Computed values

We ran HSE06 (relaxed in HSE06) on one added water molecule (whole or as two hydroxyls) in amorphous Ga-Zn oxide (Ga:Zn = 5:1) (at a site beside a void where it rests at charge 0 as two hydroxyls, with O bonded to Ga at 1.91 Å, Zn at 2.08 Å, and O bonded to Ga at 1.95 Å, Zn at 2.08 Å, Ga at 2.09 Å, Fermi level at the conduction band minimum, against water vapour) (remark: a learned potential made the glass; not checked against measurements, and a related check on crystals missed; without dispersion; one site in one model) and found that its charged-state formation energy (q = 0) is -0.46 eV.